Compound & Space group & System & Method & Remark & Result & experimental value \\
\hline
RbVN2 & Fd-3m, no. 227 & - & PET-MAD-S 1.6 (machine-learned potential) & - & lowest optical phonon at the zone centre (negative if imaginary) -129.5 cm⁻¹ & - \\
Ta2Ag9Ni & I4/mmm, no. 139 & I4/mmm ordered phase, 67% dissimilar pairs & DFT-HSE06 & doubtful: it includes the strain energy of another functional's geometry & energy relative to the P4/mmm order 18.82 meV/atom & - \\
CuZnHgBSe4 & I-4, no. 82 & - & DFT-r2SCAN & - & volume 21.0 Å³ per atom & - \\
Pt3In2 & P6_3/mmc, no. 194 & uniaxial strain ∥ [1-100]: -3% & DFT-r2SCAN & - & mean transverse strain 1.027 % & - \\
NbWRuCu5 & Pmm2, no. 25 & lattice fixed to that of NbWRuCo5 & DFT-PBEsol & - & density of states within about 0.2 eV of the Fermi level 0.879 states/eV per atom & - \\
magnesium metagermanate & P2_1/m, no. 11 & ε = +3% along [010], all other strain components zero & r2SCAN+D3(BJ) & - & hole mass (harmonic mean over directions) 3.756 m_e; energy relative to the unstrained cell 9.396 meV/atom; uniaxial stress, positive in tension 8.688 GPa & - \\
TiZr3S4Se4 & P3m1 & - & HSE06+D3(BJ) & - & calculated smallest direct gap 1.336 eV & - \\
CaCu2AsSb & P3m1, no. 156 & - & optPBE-vdW & - & lowest optical phonon at the zone centre (negative if imaginary) 60.83 cm⁻¹ & - \\
Hf3NbO8 & Cmmm, no. 65 & ε = +2% along [001], all other strain components zero & DFT-r2SCAN & - & energy relative to the unstrained cell 5.262 meV/atom; uniaxial stress, positive in tension 7.884 GPa & - \\
Pd4In3 & R-3, no. 148 & - & DFT-r2SCAN & - & formation energy -0.57 eV per atom & - \\
In2AgSb & Amm2, no. 38 & lattice fixed to that of In2AuSb & DFT-PBEsol & - & mean distance to the nearest neighbour 2.776 Å; mean distance from the Ag site to its 6 nearest neighbours 2.791 Å & - \\
K3Rb3H4F2 & C2 & - & HISS & - & calculated band gap 5.07 eV & - \\
chalcopyrite cadmium silicon arsenide & - & at 4 gigapascals & DFT-HSE06 & - & calculated band gap 1.69 eV & CdSiAs2 (chalcopyrite, I-42d) at ambient pressure: band gap 1.6 eV (298 K) \\
ScVTa2O8 & P2 & +3% biaxial strain in the (001) plane & WC & - & density of states within about 0.4 eV of the Fermi level 0.305 states/eV per atom; spin polarisation near the Fermi level 100 %; largest spin moment on one atom 1.831 μB & - \\
Pb2Sn2HgTe5 & P1, no. 1 & - & vdW-DF3-opt1 & - & density of states within about 0.2 eV of the Fermi level 0.268 states/eV per atom & - \\
Co2CrS4 & I-42m, no. 121 & - & TM & - & density of states within about 0.2 eV of the Fermi level 0.622 states/eV per atom; spin polarisation near the Fermi level 41.03 %; largest spin moment on one atom 1.271 μB & - \\